## As1 Ca1 Hg1 (No. 189)
PET-MAD-S 1.6 (machine-learned potential) results
Γ-point frequency of the computational cell's topmost phonon branch: 179.9 1/cm

## As2 Ga3 P1 (No. 156)
PBE0@PBE results
theoretical minimum direct energy gap: 2.352 eV

## Pb1 S1 Se1 Sn1 (11-20) (No. 156), 6.1 Å film
DFT (PBEsol) results
average nearest-neighbor distance: 2.619 angstrom
film thickness t from the outermost nuclear positions: 3.918 angstrom
shortest interatomic distance d<sub>min</sub>: 2.531 angstrom

## Pb1 Te2 Zn1 (No. 186), two-dimensional (2D) nanosheet, 2 layers
PBE+D3(BJ) results
average nearest-neighbor distance: 2.764 angstrom
z<sub>max</sub> − z<sub>min</sub> of the atomic positions: 13.62 angstrom
average interlayer spacing: 8.404 angstrom